Crystal; Symmetry; System; Method; Remark; Energy difference ΔE with respect to the ferromagnetically initialised state [meV per Mn atom]
cubic perovskite KMnF3; Pm-3m; no spin; rev-vdW-DF2+U; doubtful: it includes the strain energy of another functional's geometry; 4616
MnO4W; Cmmm; no spin; revPBE; doubtful: it includes the strain energy of another functional's geometry; 1420
ScMn6Sn6; P6/mmm; no spin; DFT-PBEsol; -; 412.7
AlGaMn2Sn2; P4mm; spins alternating (100) planes; LAK; doubtful: it includes the strain energy of another functional's geometry; -35.59
AlBMn6Sb; P-6; no spin; DFT (LDA); doubtful: it includes the strain energy of another functional's geometry; 40.80
Mn2P; P-62m; no spin; DFT (LDA); doubtful: it includes the strain energy of another functional's geometry; -1.68
MnPdGe; P-62m; no spin; WC; doubtful: it includes the strain energy of another functional's geometry; 1233
MnO4Se; Cmcm; spins alternating (001) planes; LDA+U; doubtful: it includes the strain energy of another functional's geometry; -50.03
cubic antiperovskite CMn3Zn; -; spins alternating (111) planes; DFT-PBEsol; doubtful: it includes the strain energy of another functional's geometry; 31.03
Mn2Sb; P4/nmm; spins alternating (100) planes; WC; doubtful: it includes the strain energy of another functional's geometry; -62.87
SrMn2As2; P-3m1; no spin; DFT-PBEsol; doubtful; 270.3